DFT results

trimethyl(pyrrolidino)silane adsorbed on W(110), with half a layer of O in threefold hollows (2×1), coverage 0.88 per nm², intact / r2SCAN+rVV10 / q_ads (Bader, net): 0.14 e / Φ(with adsorbate) − Φ(without adsorbate): -0.93 eV
methanol/Mo(110) adsorption system with a clean substrate surface, coverage 0.89 per nm², intact / r2SCAN+rVV10 (remark: at best metastable, as a reacted form is lower in r2SCAN+rVV10) / q_ads (Bader, net): -0.02 e / Φ(with adsorbate) − Φ(without adsorbate): -0.74 eV
HCOOH adsorbed on dried amorphous SiO2, with strained, exposed Si and 1.4 free OH per nm², coverage 0.69 per nm², intact / r2SCAN+rVV10 (remark: one small patch, and a learned potential made the glass; the surface is metastable, as it has a lower form; at best metastable, as a reacted form is lower in r2SCAN+rVV10) / q_ads (Bader, net): 0.04 e / VL shift upon adsorption: -1.11 eV
CNH2(ads) on nitrogen-terminated ε-TaN(10-11) / rev-vdW-DF2 / total net Bader charge summed over the adsorbate atoms: -1.02 e / ΔWF on adsorption, 1.12 nm² per adsorbate: -0.54 eV / highest unscaled harmonic adsorbate frequency ω_max: 3408 cm⁻¹